Calculations on RbUS4 (C2/c) with r2SCAN+rVV10 yield an electron DOS effective mass of 13 m0, a Nc at 300 K of 1.2e+21 cm⁻³, an energy separation to the next conduction band of the same spin of 0.00 eV, an effective mass of holes of 11 m0, a density of states effective mass of holes of 13 m0 and an effective valence band density of states (300 K) of 1.2e+21 cm⁻³.

Calculations on ScAgSrSe₂S (Cmcm, No. 63) with r2SCAN yield an electron DOS effective mass of 0.94 m0, a Nc at 300 K of 2.3e+19 cm⁻³, an energy separation to the next conduction band of 0.06 eV, an effective mass of holes of 0.61 m0, a density of states effective mass of holes of 0.70 m0 and an effective valence band density of states (300 K) of 1.5e+19 cm⁻³.

With r2SCAN, we obtain for GaCs₂P₃O₁₀ (P2₁/c, No. 14) an electron DOS effective mass of 0.50 m0, a Nc at 300 K of 8.9e+18 cm⁻³, an energy separation to the next conduction band of 1.10 eV, an effective mass of holes of 14 m0, a density of states effective mass of holes of 8.2 m0 and an effective valence band density of states (300 K) of 5.9e+20 cm⁻³.

With r2SCAN+rVV10, we obtain for Cu₂NaRb₃Cl₈ (C2/m, No. 12) an electron DOS effective mass of 6.3 m0, a Nc at 300 K of 4e+20 cm⁻³, an energy separation to the next conduction band of the same spin of 0.01 eV, an effective mass of holes of 2.4 m0, a density of states effective mass of holes of 5.5 m0 and an effective valence band density of states (300 K) of 3.3e+20 cm⁻³.

Calculations on RuCoF₅ (C2/c, No. 15) with r2SCAN+U yield an electron DOS effective mass of 20 m0, a Nc at 300 K of 2.3e+21 cm⁻³, an energy separation to the next conduction band of the same spin of 0.00 eV, an effective mass of holes of 7.8 m0, a density of states effective mass of holes of 18 m0 and an effective valence band density of states (300 K) of 1.9e+21 cm⁻³.

With r2SCAN, we obtain for Lu₂GeO₅ (P2₁/c, No. 14) an electron DOS effective mass of 0.43 m0, a Nc at 300 K of 7e+18 cm⁻³, an energy separation to the next conduction band of 1.49 eV, an effective mass of holes of 3.9 m0, a density of states effective mass of holes of 8.5 m0 and an effective valence band density of states (300 K) of 6.2e+20 cm⁻³.

Calculations on PaMg₂Tl₃S₆ (C2/m, No. 12) with r2SCAN yield an electron DOS effective mass of 3.4 m0, a Nc at 300 K of 1.6e+20 cm⁻³, an energy separation to the next conduction band of 0.10 eV, an effective mass of holes of 0.74 m0, a density of states effective mass of holes of 1.1 m0 and an effective valence band density of states (300 K) of 2.9e+19 cm⁻³.

With r2SCAN+rVV10, we obtain for Sr₂TeBrCl (C2/m, No. 12) an electron DOS effective mass of 0.82 m0, a Nc at 300 K of 1.9e+19 cm⁻³, an energy separation to the next conduction band of 0.35 eV, an effective mass of holes of 1.1 m0, a density of states effective mass of holes of 2.9 m0 and an effective valence band density of states (300 K) of 1.2e+20 cm⁻³.